{"formula": "an isolated pair of neutral Ni and Ba atoms", "case": "lowest electronic state found, relative to the separate atoms", "xc": "scalar-relativistic LDA", "remark": "not checked against measurements", "interaction potential at an internuclear distance of 0.3 Å [eV]": 9363.6, "interaction potential at an internuclear distance of 0.35 Å [eV]": 6282.9, "interaction potential at an internuclear distance of 0.4 Å [eV]": 4404.8, "interaction potential at an internuclear distance of 0.45 Å [eV]": 3102.1, "interaction potential at an internuclear distance of 0.5 Å [eV]": 2211.0, "interaction potential at an internuclear distance of 0.6 Å [eV]": 1204.5}
{"formula": "Os–Pb pair (neutral atoms, isolated)", "case": "zero of energy at infinitely separated atoms, lowest electronic state obtained", "xc": "scalar-relativistic LDA", "remark": "not checked against measurements; lacks spin-orbit coupling, which matters here", "interaction potential at an internuclear distance of 2 Å [eV]": -0.453, "interaction potential at an internuclear distance of 2.2 Å [eV]": -3.600, "interaction potential at an internuclear distance of 2.4 Å [eV]": -4.481}
{"formula": "S–Cu pair (neutral atoms, isolated)", "case": "zero of energy at infinitely separated atoms, lowest electronic state obtained", "xc": "scalar-relativistic r2SCAN", "remark": "not checked against measurements", "interaction potential at an internuclear distance of 1.1 Å [eV]": 35.08, "interaction potential at an internuclear distance of 1.2 Å [eV]": 21.16, "interaction potential at an internuclear distance of 1.3 Å [eV]": 12.01, "interaction potential at an internuclear distance of 1.4 Å [eV]": 5.981, "interaction potential at an internuclear distance of 1.5 Å [eV]": 2.059, "interaction potential at an internuclear distance of 1.6 Å [eV]": -0.414}
{"formula": "Ar–V pair (neutral atoms, isolated)", "case": "zero of energy at infinitely separated atoms, lowest electronic state obtained", "xc": "scalar-relativistic Hartree-Fock", "remark": "not checked against measurements", "interaction potential at an internuclear distance of 1.8 Å [eV]": 5.291, "interaction potential at an internuclear distance of 2 Å [eV]": 2.723, "interaction potential at an internuclear distance of 2.2 Å [eV]": 1.542, "interaction potential at an internuclear distance of 2.4 Å [eV]": 1.014, "interaction potential at an internuclear distance of 2.6 Å [eV]": 0.734, "interaction potential at an internuclear distance of 2.8 Å [eV]": 0.533}
{"formula": "an isolated pair of neutral Zr and Nb atoms", "case": "lowest electronic state found, relative to the separate atoms", "xc": "scalar-relativistic Hartree-Fock", "remark": "not checked against measurements", "interaction potential at an internuclear distance of 0.7 Å [eV]": 812.3, "interaction potential at an internuclear distance of 0.8 Å [eV]": 505.8, "interaction potential at an internuclear distance of 0.9 Å [eV]": 315.5, "interaction potential at an internuclear distance of 1 Å [eV]": 197.7, "interaction potential at an internuclear distance of 1.1 Å [eV]": 124.2, "interaction potential at an internuclear distance of 1.2 Å [eV]": 78.39}
{"formula": "Cd–W pair (neutral atoms, isolated)", "case": "zero of energy at infinitely separated atoms, lowest electronic state obtained", "xc": "scalar-relativistic MP2", "remark": "not checked against measurements; lacks spin-orbit coupling, which matters here", "interaction potential at an internuclear distance of 1.8 Å [eV]": 9.774, "interaction potential at an internuclear distance of 2 Å [eV]": 3.913, "interaction potential at an internuclear distance of 2.2 Å [eV]": 1.180, "interaction potential at an internuclear distance of 2.4 Å [eV]": -0.002, "interaction potential at an internuclear distance of 2.6 Å [eV]": -0.431}
{"formula": "Cu–Zr pair (neutral atoms, isolated)", "case": "zero of energy at infinitely separated atoms, lowest electronic state obtained", "xc": "scalar-relativistic Hartree-Fock", "remark": "not checked against measurements", "interaction potential at an internuclear distance of 1.2 Å [eV]": 47.18, "interaction potential at an internuclear distance of 1.3 Å [eV]": 30.64, "interaction potential at an internuclear distance of 1.4 Å [eV]": 20.26, "interaction potential at an internuclear distance of 1.5 Å [eV]": 13.70, "interaction potential at an internuclear distance of 1.6 Å [eV]": 9.508, "interaction potential at an internuclear distance of 1.8 Å [eV]": 4.891}
{"formula": "Mg–Zr pair (neutral atoms, isolated)", "case": "zero of energy at infinitely separated atoms, lowest electronic state obtained", "xc": "scalar-relativistic ωB97M-V", "remark": "not checked against measurements", "interaction potential at an internuclear distance of 0.5 Å [eV]": 987.8, "interaction potential at an internuclear distance of 0.6 Å [eV]": 551.0, "interaction potential at an internuclear distance of 0.7 Å [eV]": 326.2, "interaction potential at an internuclear distance of 0.8 Å [eV]": 207.8, "interaction potential at an internuclear distance of 0.9 Å [eV]": 140.5, "interaction potential at an internuclear distance of 1 Å [eV]": 98.06}
{"formula": "Sc–I pair (neutral atoms, isolated)", "case": "zero of energy at infinitely separated atoms, lowest electronic state obtained", "xc": "scalar-relativistic Hartree-Fock", "remark": "not checked against measurements", "interaction potential at an internuclear distance of 2 Å [eV]": 3.143, "interaction potential at an internuclear distance of 2.2 Å [eV]": -0.179, "interaction potential at an internuclear distance of 2.4 Å [eV]": -1.946}
{"formula": "an isolated pair of neutral Hg atoms", "case": "lowest electronic state found, relative to the separate atoms", "xc": "scalar-relativistic PBE0", "remark": "not checked against measurements", "interaction potential at an internuclear distance of 1 Å [eV]": 396.2, "interaction potential at an internuclear distance of 1.1 Å [eV]": 257.3, "interaction potential at an internuclear distance of 1.2 Å [eV]": 168.6, "interaction potential at an internuclear distance of 1.3 Å [eV]": 112.1, "interaction potential at an internuclear distance of 1.4 Å [eV]": 75.44, "interaction potential at an internuclear distance of 1.5 Å [eV]": 50.37}
{"formula": "Na–Sn pair (neutral atoms, isolated)", "case": "zero of energy at infinitely separated atoms, lowest electronic state obtained", "xc": "scalar-relativistic ωB97M-V", "remark": "not checked against measurements", "interaction potential at an internuclear distance of 0.6 Å [eV]": 608.2, "interaction potential at an internuclear distance of 0.7 Å [eV]": 372.8, "interaction potential at an internuclear distance of 0.8 Å [eV]": 240.7, "interaction potential at an internuclear distance of 0.9 Å [eV]": 154.9, "interaction potential at an internuclear distance of 1 Å [eV]": 97.74, "interaction potential at an internuclear distance of 1.1 Å [eV]": 62.33}
{"formula": "an isolated pair of neutral C and Tl atoms", "case": "lowest electronic state found, relative to the separate atoms", "xc": "scalar-relativistic CCSD(T)", "remark": "not checked against measurements; lacks spin-orbit coupling, which matters here", "interaction potential at an internuclear distance of 1.4 Å [eV]": 8.161, "interaction potential at an internuclear distance of 1.5 Å [eV]": 4.348, "interaction potential at an internuclear distance of 1.6 Å [eV]": 1.929, "interaction potential at an internuclear distance of 1.8 Å [eV]": -0.809, "interaction potential at an internuclear distance of 2 Å [eV]": -2.126}
{"formula": "Li–N pair (neutral atoms, isolated)", "case": "zero of energy at infinitely separated atoms, lowest electronic state obtained", "xc": "scalar-relativistic CCSD(T)", "remark": "not checked against measurements", "interaction potential at an internuclear distance of 0.6 Å [eV]": 35.85, "interaction potential at an internuclear distance of 0.7 Å [eV]": 23.03, "interaction potential at an internuclear distance of 0.8 Å [eV]": 15.50, "interaction potential at an internuclear distance of 0.9 Å [eV]": 10.45, "interaction potential at an internuclear distance of 1 Å [eV]": 6.894, "interaction potential at an internuclear distance of 1.1 Å [eV]": 4.440}
{"formula": "Ru–W pair (neutral atoms, isolated)", "case": "zero of energy at infinitely separated atoms, lowest electronic state obtained", "xc": "scalar-relativistic PBE0", "remark": "not checked against measurements", "interaction potential at an internuclear distance of 0.35 Å [eV]": 10804.1, "interaction potential at an internuclear distance of 0.4 Å [eV]": 7389.6, "interaction potential at an internuclear distance of 0.45 Å [eV]": 5138.2, "interaction potential at an internuclear distance of 0.5 Å [eV]": 3613.8, "interaction potential at an internuclear distance of 0.6 Å [eV]": 1924.5, "interaction potential at an internuclear distance of 0.7 Å [eV]": 1095.1}
{"formula": "Cs–Bi pair (neutral atoms, isolated)", "case": "zero of energy at infinitely separated atoms, lowest electronic state obtained", "xc": "scalar-relativistic PBE0", "remark": "not checked against measurements; lacks spin-orbit coupling, which matters here", "interaction potential at an internuclear distance of 2 Å [eV]": 10.28, "interaction potential at an internuclear distance of 2.2 Å [eV]": 4.777, "interaction potential at an internuclear distance of 2.4 Å [eV]": 2.093, "interaction potential at an internuclear distance of 2.6 Å [eV]": 0.848, "interaction potential at an internuclear distance of 2.8 Å [eV]": -0.071, "interaction potential at an internuclear distance of 3 Å [eV]": -0.609}
{"formula": "an isolated pair of neutral He and Na atoms", "case": "lowest electronic state found, relative to the separate atoms", "xc": "scalar-relativistic Hartree-Fock", "remark": "not checked against measurements", "interaction potential at an internuclear distance of 0.25 Å [eV]": 360.0, "interaction potential at an internuclear distance of 0.3 Å [eV]": 243.2, "interaction potential at an internuclear distance of 0.35 Å [eV]": 173.5, "interaction potential at an internuclear distance of 0.4 Å [eV]": 130.1, "interaction potential at an internuclear distance of 0.45 Å [eV]": 102.1, "interaction potential at an internuclear distance of 0.5 Å [eV]": 83.08}